Calculated properties

Calculations on Au substituting for Fe (next to 8 Fe) in D03 Fe₃Ge (1 in 24) with r2SCAN meta-GGA yield a density of states within about 0.4 eV of the Fermi energy of 0.720 states/eV per atom, a spin polarisation in the vicinity of the Fermi level of -45.49 %, a total magnetic moment per cell of 51.79 μ_B and a largest local magnetic moment (spin contribution) of 2.621 μ_B.

Calculations on a neutral O vacancy (site 1 of 2) in SrCo4O8 (space group R-3m) (26-atom cell) with DFT (PBEsol) yield a density of states within about 0.4 eV of the Fermi energy of 0.765 states/eV per atom, a spin polarisation in the vicinity of the Fermi level of -42.55 %, a total magnetic moment per cell of 3.848 μ_B and a largest local magnetic moment (spin contribution) of 0.423 μ_B.

With DFT (PBEsol), we obtain for Ta3Mo5 (space group I4mm) a density of states within about 0.4 eV of the Fermi energy of 0.519 states/eV per atom.

With EV93, we obtain for Ga₃CoZr₂ (space group P6₃/mmc) a density of states within about 0.4 eV of the Fermi energy of 0.946 states/eV per atom.